crystal & symmetry & case & experimental value & functional & result \\
\hline
Ba2RhO3F & P4/nmm & at 300 K & - & r2SCAN meta-GGA & phonon frequency below which 50% of the heat is carried for a grain size of 100 nm 71 cm⁻¹; phonon frequency below which 90% of the heat is carried for a grain size of 100 nm 375 cm⁻¹ \\
Y2IrO6 & P21/c & - & - & r2SCAN meta-GGA & root mean square displacement (RMSD) of Y along the crystallographic a axis at 298 K 0.079 Å; rms displacement of Y along the b axis at 298 K 0.072 Å; u_rms,∥c(Y, 298 K) 0.088 Å; root mean square displacement (RMSD) of Ir along the crystallographic a axis at 298 K 0.067 Å; rms displacement of Ir along the b axis at 298 K 0.068 Å; u_rms,∥c(Ir, 298 K) 0.070 Å \\
SrAu2Al5 & Immm & - & - & PBEsol with spin–orbit coupling & ωp (E ∥ a) 5.3 eV; b-axis plasma energy 4.1 eV; plasma energy along the c axis 4.2 eV \\
bunsenite (NiO) & - & - & linear thermal expansion coefficient 13.5 10⁻⁶/K (NaCl type, mean coefficient on heating, labelled alpha-1000) & r²SCAN+U & mean αL (100 K) 3.3 ppm/°C; mean αL (200 K) 7.7 ppm/°C; mean αL (300 K) 9.8 ppm/°C; mean αL (400 K) 10.7 ppm/°C; mean αL (500 K) 11.2 ppm/°C; mean αL (700 K) 11.6 ppm/°C \\
ordered SiSe0.5S1.5 & Cm & - & - & r²SCAN and r²SCAN+rVV10 & refractive index for light polarized at θ = 57° from z and φ = 180° from x 1.862; refractive index for light polarized at θ = 33° from z and φ = 0° from x 1.946; refractive index nb (E ∥ b) 2.253 \\
Th(SO4)(OH)2 & Pnma & - & - & r2SCAN meta-GGA & formation energy from the elements -2.2 eV atom⁻¹ \\
GeS2 & I-42d & - & GeS2 (amorphous): refractive index 2.1635 (at 532 nm) & r2SCAN meta-GGA & electronic contribution to the dielectric constant 5.32; ionic dielectric constant 2.72; index of refraction (n) 2.31; linear birefringence 0.045; reflectivity below the band gap 0.156; electronic polarizability αe 10.2 Å³ per formula unit \\
ZrSn2O6 & P-31m & - & - & r2SCAN meta-GGA & highest phonon frequency ω_max 728 cm⁻¹; mean phonon frequency 371 cm⁻¹; Debye temperature θD from the average phonon frequency 711 K; width of the widest forbidden frequency range between phonon bands 0 cm⁻¹; zero-point energy correction 68.9 meV atom⁻¹; cv at 298 K 0.399 J g⁻¹ K⁻¹ \\